First-principles data

| Formula | Space group | Functional | Result | experiment |
|---|---|---|---|---|
| orthorhombic CoB | Pnma, #62 | r²SCAN | density 7.67 g/cm³; energy above competing phases -134 meV/atom; cohesive energy 5.75 eV/atom; states at Fermi level 0.11 per eV per atom | density 7.25 g/cm³ (single crystal, 291 K, specific gravity) |
| CaTi2O2(AsO4)2 | Fdd2 | r²SCAN | formation energy -2.42 eV per atom | - |
| orthorhombic La$_2$BeNiO$_5$ | Imma, #74 | r²SCAN+U | largest atomic moment 1.61 μB; magnetisation 0.00 T; lead of parallel spins over the best other order -120.1 meV per magnetic atom | - |
| NiAs-type ScTe | - | PBE | density 5.57 g/cm³; energy above competing phases -96 meV/atom; cohesive energy 4.44 eV/atom; states at Fermi level 0.80 per eV per atom | density 5.65 g/cm³ (hexagonal, 298 K) |
| cubic ErCu4Cd | F-43m | PBE | formation energy -0.26 eV per atom | - |
| monoclinic AlSb$_2$Te$_2$BrCl$_4$ | C2/c, #15 | HSE06 | calculated band gap 1.16 eV | - |
| thortveitite-type Sc$_2$Ge$_2$O$_7$ | - | HSE06 | volume 12.5 Å³ per atom | - |
| CaMgMnN2 | P-3m1 | r²SCAN | volume 12.9 Å³ per atom | - |
| monoclinic ScTiSi$_2$ | P2$_1$/m, #11 | r²SCAN | volume 16.3 Å³ per atom | - |
| hexagonal NaTaH$_6$ | P$\bar{6}$m2, #187 | PBE | net magnetic moment 0.00 μB per atom | - |
| Sc2MgCu2 | P4/mbm | r²SCAN | bulk modulus 79 GPa | - |
| trigonal Li$_2$Ba$_6$Cd$_2$S$_9$ | P3m1, #156 | HSE06 | calculated band gap 1.65 eV | - |
| tetragonal CsTl$_4$FeO$_4$ | I$\bar{4}$, #82 | PBE | net magnetic moment 0.00 μB per atom | - |
| cubic Co$_3$Sb$_2$O$_6$ | I$\bar{4}$3m, #217 | r²SCAN+U | volume 17.1 Å³ per atom | - |
| ZnMnTi2O6 | R3 | r²SCAN+U | largest atomic moment 4.15 μB; magnetisation 0.00 T; lead of parallel spins over the best other order -2 meV per magnetic atom | - |
| AgCuMnTe2 | Cc | r²SCANh | calculated band gap 1.89 eV | - |